Calculated properties

Task: estimate the r2SCAN result for CdZnSnSb2Te (space group P3m1) (temperature: 300, doping: 20).
Answer: conductivity mass with 10²⁰ electrons per cm³ at 300 K 0.23 mₑ, complexity factor with 10²⁰ electrons per cm³ at 300 K 4.4, conductivity mass with 10²⁰ holes per cm³ at 300 K 0.50 mₑ, complexity factor with 10²⁰ holes per cm³ at 300 K 2.0 and two-signed Seebeck coefficient at 300 K -31 μV/K